Computed values

Compound; Space group; System; Method; Remark; Result
ordered In0.75Al0.25As; Pm; aluminum-site germanium (Ge_Al) (site 1 of 2), 1 out of 4; DFT-HSE06; -; calculated gap between filled and empty levels 0.000 eV
Pd3NiS4; P42/m; neutral vacant sulfur site (Va_S), 32-atom host supercell; DFT-PBEsol; -; calculated gap between filled and empty levels 0.000 eV
Cd4HgSeTe4; P1; cadmium-site zinc (Zn_Cd) (site 4 of 4), 1 out of 12; PBEsol+D3(BJ); -; calculated gap between filled and empty levels 0.133 eV
Na3VBr6; C2; neutral vacant bromine site (Va_Br) (site 2 of 3), 30-atom host supercell; HSEsol; -; "calculated gap between filled and empty levels 0.703 eV; net spin moment of the cell 7 μB; largest spin moment on one atom 2.618 μB"
Gd2O3; Ia-3; V substituting for Gd (site 2 of 2), 1 in 16; r²SCAN0; -; "calculated gap between filled and empty levels 4.892 eV; net spin moment of the cell 107 μB; largest spin moment on one atom 6.889 μB"
B-vanadium(V) oxide; C2/c; vanadium-site hafnium (Hf_V), 25% Hf doping; r²SCANh; -; "calculated gap between filled and empty levels 1.658 eV; net spin moment of the cell 1 μB; largest spin moment on one atom 0.517 μB"
chalcopyrite copper indium diselenide; -; copper-site platinum (Pt_Cu), 1 out of 8; DFT-r2SCAN; -; calculated gap between filled and empty levels 0.000 eV
LiNbFeSn; F-43m; neutral niobium antisite on the iron site (Nb_Fe), 32-atom host supercell; DFT-HSE06; doubtful: the moment doesn't fit the electron count, so bands are partly filled on this k-mesh; "calculated gap between filled and empty levels 0.000 eV; net spin moment of the cell 4 μB; largest spin moment on one atom 2.374 μB"
Ga5P2AsSb2; C2; -; DFT-PBEsol; -; calculated gap between filled and empty levels 0.174 eV
In4Al3As2Sb5; Cm; -; DFT-r2SCAN; -; calculated gap between filled and empty levels 0.000 eV
ilmenite-type cadmium metastannate; -; neutral vacant cadmium site (Va_Cd), 40-atom host supercell; Hartree-Fock; -; calculated gap between filled and empty levels 4.595 eV
PtPd12Sn3; P4/mmm; palladium-site copper (Cu_Pd) (site 2 of 5), 1 out of 24; DFT-HSE06; -; calculated gap between filled and empty levels 0.000 eV
rutile tin dioxide; -; tin-site sodium (Na_Sn), 25% Na doping; DFT-HSE06; -; "calculated gap between filled and empty levels 0.000 eV; net spin moment of the cell 3 μB; largest spin moment on one atom 0.823 μB"
H4CoO2Br2; C2/m; bromine-site iodine (I_Br), 1 out of 6; r²SCAN0; -; "calculated gap between filled and empty levels 5.203 eV; net spin moment of the cell 9 μB; largest spin moment on one atom 2.659 μB"
PbSnSTe; P-1; As substituting for Te (next to 4 Pb and 2 Sn), 1 in 8; DFT-HSE06; -; calculated gap between filled and empty levels 0.000 eV
SnGeSeTe; Cc; tin-site thallium (Tl_Sn), 1 out of 8; DFT-HSE06; -; calculated gap between filled and empty levels 0.000 eV